First-principles data

## BiYBa2O6 (space group P4/mmm, #123)
LDA results
remark: doubtful: it includes the strain energy of another functional's geometry
ΔH_f: -2.78 eV atom⁻¹

## ordered Cd0.75Zn0.25S0.75Se0.25 (space group R3m, #160), (10-10) plane strained biaxially by +0.8%
HSE06 results
calculated smallest direct gap: 2.105 eV

## Ga2BAs3 (space group P3m1, #156)
PBE results
cell volume per atom: 20.6 Å³ per atom

## Ga2PC2 (space group I4/mmm, #139)
PBEsol results
mass per unit volume: 5.646 g cm⁻³
avg. NN distance r_NN: 1.966 angstrom
lattice parameter along the a axis: 3.044 angstrom
unit-cell parameter c: 12.34 angstrom
mean distance d_avg of the 2 nearest atoms from the P site: 1.835 angstrom